DFT results

We ran DFT (r2SCAN) on the Σ5 (210)[001] symmetric tilt CSL boundary in L1₂ Al3Sc with Al substituted by Mo (Al substitutional site, 3.9 Å off the boundary plane, 1 solute/1.12 nm²) (remark: not checked against measurements) and found that its impurity segregation energy with respect to a substitutional lattice site in bulk Al3Sc (negative if bound) is -0.37 eV.